{"compound": "H_i in a-InGaZnO₄", "system": "charge +1, hydroxyl O bonded to In at 2.15, 2.25 and 2.51 Å, next O at 1.84 Å from H", "method": "DFT (r2SCAN)", "remark": "a learned potential made the glass; this method's wavenumbers just missed their lab check", "harmonic O-H stretching frequency [cm⁻¹]": 3249, "d_O-H [Å]": 0.991, "H Bader charge [e]": 0.61}
{"compound": "H interstitial in 1:3:2 (In:Ga:Zn) amorphous In-Ga-Zn oxide", "system": "Q = +1, μ3-hydroxo, r(M–O) = 2.02, 2.14, 2.28 Å for M = Zn, Ga, In, shortest r(H···O′) = 2.07 Å", "method": "DFT (r2SCAN)", "remark": "a learned potential made the glass; this method's wavenumbers just missed their lab check", "harmonic O-H stretching frequency [cm⁻¹]": 3594, "d_O-H [Å]": 0.972, "H Bader charge [e]": 0.56}